DFT results

With PBEsol, we obtain for Ag3SeF (R3) (remark: doubtful) a static permittivity of 16.
Calculations on KCdSbBrCl5 (P1) with r²SCAN yield a static permittivity of 12.
Calculations on β-Ga2Se3 (Cc) (+3% biaxial strain in the (010) plane) with PBEsol (remark: doubtful) yield a static permittivity of 13.
With PBEsol, we obtain for Mg2HgZnTeS3 (Cm) (remark: doubtful) a static permittivity of 11.